{"compound": "Zn₂FeScO₅", "space_group": "P6₃mc, #186", "method": "r2SCAN+U", "ΔHf [eV per atom]": -2.31}
{"compound": "Co₃Ge", "space_group": "Fm3̄m, #225", "method": "r2SCAN meta-GGA", "ΔHf [eV per atom]": -0.02}
{"compound": "Ga₅Ge₃", "space_group": "C2/m, #12", "method": "r2SCAN meta-GGA", "ΔHf [eV per atom]": 0.04}
{"compound": "Ca₂RuO₅", "space_group": "P2₁/c, #14", "method": "r2SCAN meta-GGA", "ΔHf [eV per atom]": -2.18}
{"compound": "TlAlSe₂", "space_group": "C2/c, #15", "method": "r2SCAN+rVV10", "ΔHf [eV per atom]": -0.88}
{"compound": "Mg₂AlCr₂F₁₅", "space_group": "P1, #1", "method": "r2SCAN+U", "ΔHf [eV per atom]": -3.23}
{"compound": "MgCoC", "space_group": "P4/nmm", "method": "GGA-PBEsol", "ΔHf [eV per atom]": 0.16}
{"compound": "DyAl₂PBr₆", "space_group": "Cm, #8", "method": "r2SCAN+rVV10", "ΔHf [eV per atom]": -1.45}
{"compound": "Sc2Ge", "space_group": "P-62m", "system": "no spin", "method": "r2SCAN meta-GGA", "ΔHf [eV per atom]": -0.74}
{"compound": "Fe₃PS₆", "space_group": "Cm, #8", "method": "r2SCAN+rVV10", "ΔHf [eV per atom]": -0.37}
{"compound": "TiC₁₀", "space_group": "Cmmm, #65", "method": "r2SCAN meta-GGA", "ΔHf [eV per atom]": 0.09}
{"compound": "VMoC", "space_group": "Pmn21", "method": "r2SCAN meta-GGA", "ΔHf [eV per atom]": -0.39}